Simulation summary

Calculations on rhombohedral lutetium osmium hydride LuOsH6 in R-3m with PBEsol (remark: without LO-TO splitting) yield a top zone-centre optical mode of 2040 1/cm.
Calculations on rhombohedral GaCdSbTe in R3m with r2SCAN yield a lowest Γ-point phonon frequency excluding acoustic modes (imaginary reported as negative) of 35.69 1/cm, a mean κ_lat (T = 300 K) of 7.550 W/m·K, a lattice contribution to the thermal conductivity normal to the c axis at 300 K of 7.990 W/m·K, a c-axis lattice thermal conductivity at 300 K of 6.667 W/m·K and a lattice thermal conductivity (κxx + κyy + κzz)/3 at 300 K with one isotope per element of 7.719 W/m·K.
With PBEsol, we obtain for rhombohedral intermetallic Mg4RhPd2Au in R-3m (-2% uniaxial strain parallel to [0001]) a lowest Γ-point phonon frequency excluding acoustic modes (imaginary reported as negative) of 77.45 1/cm.
Calculations on Y2Zr2Ir4AlGa in C222 with WC (remark: doubtful: it includes the strain energy of another functional's geometry) yield a mixing energy relative to YZrIr2Al and YZrIr2Ga in the I-4m2 structure of 0.685 meV per atom.
With r2SCAN, we obtain for RbNa2H3 in Immm (+0.75% uniaxial strain along [001]) (remark: without LO-TO splitting) a top zone-centre optical mode of 889 1/cm.
Calculations on Ca2CuIn in P4/mmm with HSE06 (remark: doubtful: it includes the strain energy of another functional's geometry) yield an E_f of -0.23 eV per atom.
Calculations on monoclinic magnesium cadmium mercury sulfide MgCdHg2S4 in Cm with PBEsol yield a hole effective mass (harmonic mean over directions) of 0.179 m₀, a VRH shear modulus G of 16.52 GPa, a VRH-averaged elastic modulus E of 45.37 GPa, a Poisson's ratio from the Hill-averaged bulk and shear moduli of 0.373 and a longitudinal sound velocity vl (polycrystalline) of 3.798 km/s.
With optPBE-vdW, we obtain for ferroelectric NbLiO3 in R3c (+2.4% uniaxial strain parallel to [0001]) a computed energy band gap of 3.49 eV. In the lab, unstrained NbLiO3 (R3c) shows a band gap of 4.0 eV (approximate value).
Calculations on trigonal ordered MoS0.5Te1.5 in P-3m1 with rVV10 yield a V/N of 24.4 Å^3/atom.
Calculations on orthorhombic lead titanium tin oxide PbTi2SnO6 in Amm2 (biaxially strained by +3.6% in the (001) plane) with r2SCAN yield a relative change in the (001) interplanar spacing of -8.597 %.
Calculations on K2MgSiTe4 in I-4 with PBEsol yield an E_f of -0.66 eV per atom.
With r2SCAN, we obtain for rhombohedral lanthanum scandium indium oxide La2ScInO6 in R-3 a V/N of 13.7 Å^3/atom.